Computed values

r2SCAN molecular dynamics predicts that the recoil ejection of H from the surface of a-SiO2 (free OH areal density 1.4 nm⁻²) (kick along the outward normal to the H atom, which has 1 H-O bond to the surface and is outermost, 1.45 nm² cell at 0 K, one trajectory after a recoil of 7.391 eV) (remark: a learned potential made the glass) has a kinetic energy of the H along the normal (at 1.45 fs) of 6.64 eV, a kinetic energy of the H along the normal (at 3.06 fs) of 4.26 eV, a kinetic energy of the H along the normal (at 5.01 fs) of 1.93 eV, a kinetic energy of the H along the normal (at 8.22 fs) of 0.71 eV and a kinetic energy of the H along the normal (at 13.77 fs) of 0.33 eV.
r2SCAN molecular dynamics predicts that the recoil ejection of H from the surface of Si(100)-(2×1):H with one H per dimer Si atom (kick along the outward normal to the H atom, which has 1 H-Si bond to the surface and is outermost, 1.18 nm² cell at 0 K, one trajectory after a recoil of 3.724 eV) has a kinetic energy of the H along the normal (at 2.13 fs) of 2.63 eV, a kinetic energy of the H along the normal (at 4.9 fs) of 1.23 eV, a kinetic energy of the H along the normal (at 9.02 fs) of 0.55 eV and a kinetic energy of the H along the normal (at 14.83 fs) of 0.28 eV.